First-principles data

formula  space group  theory  remark  E_mix (ref. MnFe3 and MnCo3, both R-3m) [meV/atom]
rhombohedral Mn2Fe3Co3  R-3m, #166  PBE  doubtful: it includes the strain energy of another functional's geometry  -49.57